First-principles data

Formula  Space group  System  Theory  Remark  Result
orthorhombic zinc silicon nitride  -  -  r2SCAN meta-GGA  -  volumetric mass density 4.91 g/cc; E_hull (compound itself excluded from the hull) -206 meV/atom; atomization energy per atom 4.90 eV per atom
pyroxene ZnCaGe₂O₆  -  -  HSEsol  -  magnetization M 0.00 μB per atom
TiZr₂N  Immm  dilute V impurity  r2SCAN meta-GGA  -  ΔH_sol(V) 0.39 eV; E_sol(V) at the solubility limit 0.39 eV; volume change per V solute atom -2.6 Å3
BiSb₃Te₃  R3̄m  -  r2SCAN+rVV10  -  bulk modulus B 34 GPa
Sr5SnNb36O96  Pm  -  HSE06 hybrid DFT  -  theoretical band-gap energy 3.11 eV
Mg4Al3Cr4AsS16  P2/m  (100) surface  r2SCAN meta-GGA  may be polar  E_surf 0.82 J/m2
2H-silicon carbide  -  -  G0W0 with the Wannier-Mott model (from r2SCAN)  -  lowest direct excitonic transition energy from G₀W₀ and the Bethe–Salpeter equation 5.34 eV
Hf6Zr3O  Cmc21  (041) surface  r2SCAN meta-GGA  -  E_surf 2.00 J/m2
Ti₅PtBa₆O₁₈  P3m1  -  HSE06 hybrid DFT  -  theoretical minimum direct band gap 3.65 eV
AgPt₄Tb  Cmmm  -  r2SCAN meta-GGA  -  volumetric mass density 15.63 g/cc; E_hull (compound itself excluded from the hull) 180 meV/atom; DOS(EF) 0.46 per eV per atom
ε-FeSi  P213  (100) surface, no spin  r2SCAN meta-GGA  -  E_surf 2.71 J/m2
Mo₁₅Li₃Se₁₉  P2₁/m  -  r2SCAN meta-GGA  -  formation energy from the elements -0.70 eV per atom
Ga3AlSb4  P-43m  -  r2SCAN+rVV10  -  volumetric mass density 5.24 g/cc; E_hull (compound itself excluded from the hull) 2 meV/atom; atomization energy per atom 3.21 eV per atom
PbTi₂C  P6₃/mmc  -  r2SCAN+rVV10  -  shear elastic modulus 85 GPa; modulus of elasticity 211 GPa
Ga₄Fe₃Si  P1̄  (100) slab  r2SCAN meta-GGA  -  E_surf 1.10 J/m2
Hg₃Pd₂Tm₃  P6̄2m  (112̄1) slab, slab: large  r2SCAN meta-GGA  -  E_ads(O) from r2SCAN -2.34 eV
CaNbO4  P-1  -  r2SCAN meta-GGA  -  formation energy from the elements -2.87 eV per atom
Ba2US6  P42/nmc  -  r2SCAN meta-GGA  -  volumetric mass density 4.92 g/cc; E_hull (compound itself excluded from the hull) -16 meV/atom; atomization energy per atom 4.80 eV per atom
Ag2CdSnTe4  I-42m  -  r2SCAN meta-GGA  -  high-frequency dielectric constant ε∞ (r2SCAN) 12.32
YNi2Ge3  I4/mmm  -  r2SCAN meta-GGA  -  magnetization M 0.00 μB per atom
AgCd2AlTe4  I-42m  -  DD-RSH-CAM with spin-orbit coupling  -  theoretical lowest direct band-to-band transition energy minus band gap in DD-RSH-CAM 0.00 eV
GaRuCo₄  C2/m  -  r2SCAN meta-GGA  -  volumetric mass density 9.33 g/cc; E_hull (compound itself excluded from the hull) 116 meV/atom; atomization energy per atom 4.65 eV per atom; DOS(EF) 0.84 per eV per atom
Ga₁₃Fe₁₁O₃₂  P1̄  -  r2SCAN+U  -  formation energy from the elements -1.91 eV per atom
thallium monosulfide  R3̄m  (101̄4) slab  r2SCAN meta-GGA  -  E_surf 0.21 J/m2